Computed values

1. AuCd3 (Pm-3m): DFT (r2SCAN) formation energy per atom -0.11 eV atom⁻¹